Simulation summary

Crystal; Case; Method; Remark; Average net atomic charge (Bader) per Si atom bonded to it before the recoil is applied [e]
clean Si(100)-p(2×2) buckled-dimer surface after addition of 3.4 HBr per nm²; recoil ejection of Br from the surface, topmost Br, bonded to 1 surface Si atom, initial velocity along the outward normal, 1.18 nm² supercell, T = 0 K; r2SCAN meta-GGA; Bader's method divides the host's own bonds unreliably; 0.52
Si0.5Ge0.5(100)-(2×1), with one H on each dimer atom, then modified (added HF: 4.9 per nm²); recoil ejection of F from the surface, kick along the outward normal to the F atom, which has 1 F-Si bond to the surface and is outermost, 1.22 nm² cell at 0 K; r2SCAN meta-GGA; Bader's method divides the host's own bonds unreliably; 2.45